r2SCAN+rVV10 gives the band of the antisymmetric N-H stretch of weakly hydrogen-bonded NH2 bonded to Hf and Si (one mode per cell) at the reacting site after the step N-H* + HfBr4 → N-HfBr3* + HBr on β-Si3N4(0001) with 6.0 NH2 and 6.0 NH per nm² (1.5 nm² cell) (remark: such values missed their lab check in r2SCAN+rVV10; the product may have lower forms) a harmonic frequency ω of 3528 cm-1 and a harmonic wavenumber with deuterium substituted for hydrogen of 2601 cm-1.
DFT (PBEsol) predicts that the band of the O-H stretch of OH bonded to Si (one mode per cell) at the reacting site after the step O-H* + SiMe3(OEt) → O-SiMe2(OEt)* + CH4 on α-cristobalite SiO2(101) with 4.9 single silanols per nm² (1.6 nm² cell) (remark: such values missed their lab check in r2SCAN+rVV10; the product may have lower forms) has a harmonic frequency ω of 3616 cm-1.